Calculated properties

## C16H13ClO2 (#1)
r²SCAN+rVV10 results
mean net atomic charge of C from Bader analysis: 0.07 e
mean net atomic charge of H from Bader analysis: 0.11 e
mean net atomic charge of O from Bader analysis: -1.19 e
mean net atomic charge of Cl from Bader analysis: -0.25 e

## FePd7Cu4 (#164)
DFT (r2SCAN) results
iron 3d occupation number per atom: 6.3
Fe 3d-band center vs. EF (occupied states): -4.14 eV
palladium 4d occupation number per atom: 9.4
Pd 4d-band center vs. EF (occupied states): -2.70 eV
copper 3d occupation number per atom: 9.8
Cu 3d-band center vs. EF (occupied states): -2.21 eV

## Li8CeS6 (#148)
DFT (r2SCAN) results
volume per atom: 17.4 Å³ per atom

## Heusler Fe2TiSn
DFT (r2SCAN) results
unscreened Drude plasma frequency ħω_p: 2.71 eV
energy of the lowest plasmon mode: 18.54 eV
solar absorptance of an opaque sample: 47 %
fraction of daylight transmitted by a 10-nm-thick film: 27 %
average imaginary part of the interband relative permittivity (800–2500 nm): 32

## Ba3U2NpO9 (C2/m)
r²SCAN+U results
splitting between the top valence band and the next same-spin band: 0.17 eV

## Pb4GaSb3O13 (#160)
DFT (r2SCAN) results
mean net atomic charge of Pb from Bader analysis: 1.39 e
mean net atomic charge of Ga from Bader analysis: 2.05 e
mean net atomic charge of Sb from Bader analysis: 3.09 e
mean net atomic charge of O from Bader analysis: -1.30 e

## CaPt3P (#99)
DFT (r2SCAN) results
width of the photon-energy range with hyperbolic dispersion: 0.00 eV
average imaginary part of the interband relative permittivity (800–2500 nm): 24

## CsGdCdTe3 (#63)
r²SCAN+rVV10 shifted to the HSE06 gap results
long-wavelength index of refraction: 2.52
ε∞: 6.35
589 nm refractive index: 2.79
long-wavelength birefringence: 0.157
birefringence at a wavelength of 589 nm: 0.241
optical absorption edge at 1 μm⁻¹ (direct transitions only): 2.48 eV

## La3Pd4Ga4 (Immm)
DFT (r2SCAN) results
width of the photon-energy range with hyperbolic dispersion: 0.00 eV
average imaginary part of the interband relative permittivity (800–2500 nm): 41

## C17H16O3 (#4)
r²SCAN+rVV10 results
mean Bader basin volume V_Bader of C: 10.2 Å³
mean Bader basin volume V_Bader of H: 6.2 Å³
mean Bader basin volume V_Bader of O: 15.9 Å³

## C13H12ClNO (#4)
r²SCAN+rVV10 results
nitrogen 2p occupation number per atom: 3.5
centre of gravity of the occupied N 2p states with respect to the top of the valence band: -6.62 eV
chlorine 3p occupation number per atom: 5.7
centre of gravity of the occupied Cl 3p states with respect to the top of the valence band: -0.68 eV

## ZrSn2O6 (#162)
DFT (r2SCAN) results
B0: 202 GPa